{"formula": "vitreous LaAlO3", "case": "reaction La-O + CH3OH → La-OCH3 + H-O of one molecule with one La-O bond, one representative 2.68 Å La–O bond, attacked La bonded to 6 O, leaving O bonded to 1 Al and 3 La at 92°, 100° and 141° to the bond, product state", "xc": "r2SCAN+rVV10", "remark": "a learned potential made the glass; other bonds change too; the attacked bond doesn't fully break", "Bader charge of the attacked La [e]": 2.18, "Bader charge of the leaving O [e]": -1.48, "Bader charge of the molecule's O [e]": -1.40, "Bader charge of the transferred H [e]": 0.62}
{"formula": "vitreous La2Si2O7", "case": "reaction La-O + HBr → La-Br + H-O of one molecule with one La-O bond, one representative 2.64 Å La–O bond, attacked La bonded to 8 O, leaving O bonded to 1 Si and 3 La at 94°, 98° and 113° to the bond, before the molecule arrives", "xc": "r2SCAN+rVV10", "remark": "a learned potential made the glass", "Bader charge of the attacked La [e]": 2.22, "Bader charge of the leaving O [e]": -1.56}